{"compound": "graphite(0001) slab", "system": "one impact of a neutral 42 eV Ar atom, incident along the normal, on a line that passes 0.70 Å from C at the top and 0.72 Å from C at the top, slab at 0 K, at the moment of the greatest force on the projectile", "method": "r²SCAN+rVV10 on r²SCAN geometries", "remark": "not checked against measurements; one trajectory, not a mean", "potential energy change ΔE_pot from the resting slab and far-off projectile [eV]": 19.63}
{"compound": "the aqueous cleavage of the Ge-Si bond of Ge(OH)2F-SiH3 (a cluster model of SiGe) by OH⁻", "system": "3 further explicit waters, etchant at 1 mol/L, associative path", "method": "ωB97M-V/C-PCM//B3LYP-D4", "remark": "this method missed its lab check; the change with temperature is unreliable; ωB97M-V's barriers for Ge and SiGe are far above those from measured etch rates", "log10 of the reaction rate per bond in 1/s from the Eyring equation at 80 °C with 1 M etchant": -3.2}
{"compound": "ferroelectric Pca2_1 Hf0.5Zr0.5O2(001) film sandwiched between W(110) electrodes under short-circuit conditions", "system": "8 cation planes thick, ordered alloy, bcc W strained to fit the film, abrupt single-domain model, polarization counted from cubic fluorite, with 1/2 O added and 1/2 H added for each outermost cation at its top interface", "method": "RPBE on r²SCAN+rVV10 geometries", "remark": "not checked against measurements", "change in mean electron barrier of both interfaces on polarization reversal (Pup − P_down) [eV]": -0.16, "energy difference between the two polarisation directions (upward minus downward) [J m-2]": 0.11}
{"compound": "non-crystalline InGaZnO4 formed by cooling at 270 kelvin per picosecond", "system": "In atom (bonded to 6 O at 2.07 to 2.62 Å), melt-quench model no. 4, without defects", "method": "r2SCAN", "remark": "such values missed their lab check, which had only other elements; a learned potential made the glass", "C_Q (e²qQ/h) of ¹¹⁵In [MHz]": 292, "ηQ": 0.40}